Computed values

Calculations on B on As's site in zinc-blende GaAs [F-43m] (charge -2, no free-carrier scattering, 1e20 defects/cm³) with HSE06 (partly with r2SCAN force constants) + T-matrix and Boltzmann transport (remark: the same calculation in r2SCAN missed its lab check on dopants that give free carriers; the defect's scattering is probably a little low) yield an average phonon-defect scattering rate at 0.5 THz of 0.011 ns⁻¹, an average phonon-defect scattering rate at 1 THz of 0.19 ns⁻¹, an average phonon-defect scattering rate at 1.5 THz of 1.1 ns⁻¹, an average phonon-defect scattering rate at 2 THz of 8.2 ns⁻¹, an average phonon-defect scattering rate at 3 THz of 61 ns⁻¹ and an average phonon-defect scattering rate at 4 THz of 42 ns⁻¹.
Calculations on electron attachment to an isolated Ga(GeH3)Cl2 molecule with dissociation into neutral GaCl2 and the GeH3⁻ anion with CCSD(T)//ωB97X-D3(BJ) (remark: not checked against measurements) yield a thermodynamic threshold (T = 0 K) of 1.27 eV.
With transition-state theory on r2SCAN+rVV10, we obtain for the reaction O-H* + O-GaEt2* → (O)2GaEt* + C2H6 (later ligand exchange; following O-H* + GaEt3 → O-GaEt2* + C2H6; the grafted Ga is bonded to one O and one OH of the surface) on OH-terminated α-Al2O3(0001) with a bridging-OH coverage of 15.3 per nm² (1.37 nm² cell) (remark: this method missed its lab check on barriers) a decadic logarithm of the kinetic constant for passing over the barrier, k in s⁻¹, at 100 °C of -0.2, a decadic logarithm of the kinetic constant for passing over the barrier, k in s⁻¹, at 200 °C of 2.5, a decadic logarithm of the kinetic constant for passing over the barrier, k in s⁻¹, at 300 °C of 4.3 and a decadic logarithm of the kinetic constant for passing over the barrier, k in s⁻¹, at 400 °C of 5.5.
Calculations on the gas-phase dissociative ionization e⁻ + ClF3 → ClF2 + F⁺ + 2 e⁻ with ωB97M-V//ωB97X-D3(BJ) (remark: not checked against measurements) yield a thermodynamic threshold (T = 0 K) of 19.44 eV.
Calculations on HCOOH adsorbed on amorphous HfO2 surface bearing 6.7 OH groups per nm² (1.19 nm² cell, gas at 10 Pa) with transition-state theory on ωB97M-V//r2SCAN+rVV10 (remark: not checked against measurements; one patch of a glass that a learned potential made) yield a log10 of the equilibrium fractional coverage by the intact molecule at 250 °C, ignoring reactions of -1.8.
With ωB97M-V//ωB97X-D3(BJ), we obtain for gaseous TeBr (name: tellurium monobromide) an energy change of the cation on relaxation from the neutral geometry of -0.05 eV and an anion relaxation energy (E_relaxed − E_neutral geometry) of -0.11 eV.
With HSE06-D3(BJ)//r2SCAN+rVV10, we obtain for the reaction O-H* + butanal → O-(butanal·H)* on amorphous TiO2 surface bearing 4.1 OH groups per nm² (1.46 nm² cell) (remark: not checked against measurements; one patch of a glass that a learned potential made) an energy change of reaction from isolated reactants to adsorbed products of -1.07 eV.
Calculations on an O atom (bonded to 2 In and 2 Zn at 1.94 to 2.27 Å) in amorphous oxide of In and Zn in the atomic ratio 2:1 (defect-free, quenched sample 1) with DFT-r2SCAN (remark: such values missed their lab check; a learned potential made the glass) yield a ¹⁷O quadrupolar coupling constant C_Q of -0.83 MHz and a quadrupole asymmetry parameter η of 0.81.
With PBE0-D3(BJ)//ωB97X-D3(BJ), we obtain for the pre-reactive complex in the gas-phase reaction of WF6 with (CH3)2NNH2 forming W(CH3N(CH3)NH)F5 and HF (singlet) (remark: not checked against measurements) a H_rel (298 K, separated reactants as zero) of -41.9 kJ mol⁻¹.
With CCSD(T)//PBE0-D3(BJ), we obtain for the gas-phase reaction InMe2(iBu) → InHMe2 + Me2C=CH2 (remark: not checked against measurements) a ΔrH(298 K) of 87.6 kJ mol⁻¹.
Calculations on the bond scission of adsorbed CH2NH2 that gives CHNH2* and H* on copper (111) with optB88-vdW//rev-vdW-DF2 (remark: not checked against measurements) yield a ΔE_rxn (species adsorbed separately) of 0.54 eV.
Calculations on the reaction Ir(chd)* → Ir* + chd* on Ir(111) (chd: 1,3-cyclohexadiene) with harmonic transition-state theory on r2SCAN+rVV10//rev-vdW-DF2 (remark: the same calculation in rev-vdW-DF2 missed its lab check on barriers; DFT didn't follow the whole path) yield a log10(kf/s⁻¹) at 200 °C of 1.4, a log10(kf/s⁻¹) at 300 °C of 3.1, a log10(kf/s⁻¹) at 400 °C of 4.3 and a log10 of the site-normalized backward rate constant in s⁻¹ at unit coverages, 300 °C of 8.3.